Calculated properties

[r²SCAN] YCu3S3 (R-3), neutral Cu vacancy (V_Cu), Cu-rich conditions: energy of formation = 0.13 eV
[r²SCAN] ScTi5N4 (C2/m), neutral N vacancy (V_N), N-rich conditions: energy of formation = 4.28 eV
[r2SCAN+U] Pb2HfTiO6 (I4mm), neutral O vacancy (V_O), O-rich conditions: energy of formation = 5.42 eV
[r²SCAN] La4Ga6O15 (Ima2), neutral Ga vacancy, Ga-rich: energy of formation = 6.73 eV